At the r2SCAN+rVV10 level, a surface Ir atom (bonded to 9 Ir, and to N of the adsorbate; 0.2 Å above the adsorbate-free surface's top heavy atom; one of 3 alike) beside intact adsorbed HfCp(NMe2)3 on clean Ir(111) (coverage = 0.98/nm2) shows a d_min(Ir–Ir) of 2.70 Å, a longest Ir–Ir bond length of 2.84 Å and an Ir(surface)-N(adsorbate) bond distance of 2.19 Å.